Computed values

compound	space group	system	method	remark	result
MgPb2SnS4	P2/m	-	r2SCAN	-	Γ-point frequency of the computational cell's topmost phonon branch 248.8 1/cm
Al5P4As	Imm2	under 4 GPa pressure	r2SCAN	-	volume 20.1 Å³/atom
HfTaCSb	P63mc	-	HISS+SOC	-	calculated band-gap energy 0.00 eV
Lu2Ru3Pt	R-3m	-	HSE06	-	volume 17.2 Å³/atom
MgHg4STe4	I-4m2	-	N12	without LO-TO splitting	highest phonon wavenumber at q = 0 (without LO–TO splitting) 268 1/cm
Zr2CoIr3In2	C222	-	HSE06	-	electronic density of states near the Fermi level (within about 0.2 eV) 0.203 states/eV per atom
NiAu	P4/nmm	-	LDA	-	total magnetic moment per atom 0.21 Bohr magnetons per atom
HfAlSe	P4/nmm	-	HSE06	-	volume 19.2 Å³/atom
Ir6Zn3Al2Ga	Immm	sheared by +1.2% between the [001] and [010] axes	optB88-vdW	-	electronic density of states near the Fermi level (within about 0.4 eV) 0.294 states/eV per atom
TiSnTe4	P3m1	-	TM	-	electronic density of states near the Fermi level (within about 0.2 eV) 0.479 states/eV per atom
Cd2SiO4	I4/mmm	-	MACE-MPA-0 (machine-learned potential)	-	ΔH_f -1.71 eV per atom
CsKH4N2	Pm	-	PBEsol	-	calculated direct gap E_g,dir 1.868 eV
AgPd	P3m1	-	PBEsol	-	electronic density of states near the Fermi level (within about 0.2 eV) 0.750 states/eV per atom; ⟨v_F⟩ 4.285 10⁵ m/s; ħω_p (directional average) 5.740 eV; ħω_p,ab 6.102 eV; c-axis Drude plasma frequency 4.938 eV; mean ρ_0 × λ over crystal directions 9.080 10⁻¹⁶ Ω m²
LaRu2SiAs	I4mm	-	PET-MAD-S 1.6 (machine-learned potential)	without LO-TO splitting	highest phonon wavenumber at q = 0 (without LO–TO splitting) 328 1/cm
SnGeSi	C2/m	-	r2SCAN	-	lattice constant a 13.76 Å; lattice parameter b 4.145 Å; lattice parameter c 5.913 Å; density 4.771 g/cc; average nearest-neighbor distance 2.472 Å; β angle of the conventional unit cell 115.0 deg
Cs2Pd2PtSe4	Fmmm	-0.75% biaxial strain in the (010) plane	PBE0	-	calculated direct gap E_g,dir 2.746 eV
β-Mg2V2O7	-	[100] axis strained uniaxially by +1.6%	HSE06	-	calculated band-gap energy 4.29 eV
ZrTaNb2	Fm-3m	-	MACE-MPA-0 (machine-learned potential)	-	volume 19.4 Å³/atom
Ba6ZrSe5S3	Fmm2	-	r2SCAN	doubtful	hole effective mass m_h* harmonically averaged over directions 0.808 m_0
LaInN	P4/nmm	-	PBEsol	-	ħω_p,ab 4.908 eV; c-axis Drude plasma frequency 1.256 eV; mean ρ_0 × λ over crystal directions 15.50 10⁻¹⁶ Ω m²; (ρλ)_ab 11.11 10⁻¹⁶ Ω m²; c-axis resistivity–mean free path product 74.16 10⁻¹⁶ Ω m²
TaMnRu2	P4/mmm	-	HSE06	-	total magnetic moment per atom 1.01 Bohr magnetons per atom
KAgF2	P63/mmc	(11-20)-plane biaxial strain: +1.5%	PET-OMat-S (machine-learned potential)	-	volume 17.7 Å³/atom
Cd4PbS5	I4/mmm	-	PBEsol	-	volume 20.9 Å³/atom
Si4C3Ge	P-43m	at 1.5 GPa	WC+SOC	-	electronic density of states near the Fermi level (within about 0.2 eV) 0.133 states/eV per atom